DFT results

substitutional Hf on an In site near the amorphous HfO2/amorphous In2O3 interface (a-In2O3 side of interface 1, d = 3.0 Å) was studied in DFT-HSE06 (remark: one site in one model; a metastable level; the glass itself may hold the carrier; includes a wider rearrangement of the stack; this method missed its lab check), where its Fermi level above the amorphous In2O3 VBM at which charge states +3 and +2 have equal formation energy equals 1.63 eV.